Computed values

optB88-vdW//rev-vdW-DF2 gives CH3CCHCC* → CH3CCH* + C2* on Mo(321) (remark: the same calculation in rev-vdW-DF2 missed its lab check; the barrier may be far too high, as the path may not begin at the reactant's lowest pose) an activation barrier from the adsorbed reactant of 0.84 eV. RPBE//rev-vdW-DF2 predicts that Ru(CH2CHCHCH2)(CO)3* → Ru(CH2CHCHCH2)(CO)2* + CO* on Ru(0001) has an activation barrier from the adsorbed reactant of 0.67 eV and an energy of the transition state relative to the gas-phase reactant of -0.94 eV.